When Cu2AlO2 (P-3m1) is calculated with r²SCAN, the ωp,mid/ωp,max (principal values) is 1, the solar-weighted absorptance of a planar surface is 58 %, the daylight transmittance at a film thickness of 10 nm is 73 %, the Q_LSP (−ε′/ε″) at 633 nm is 0.10, the optical reflectance for 633 nm light is 40 % and the polarization-dependent reflectance difference (633 nm) is 29 points.